{"compound": "CoCp2 adsorbed on bare Ru(0001)", "system": "adsorbed as the whole molecule, 0.99 per square nanometre", "method": "r2SCAN+rVV10", "closest bonding distance of adsorbate C to surface Ru [Å]": 2.26, "largest change in cobalt-carbon bond length on adsorption [Å]": 0.081, "largest adsorption-induced change in C-C bond length [Å]": 0.046}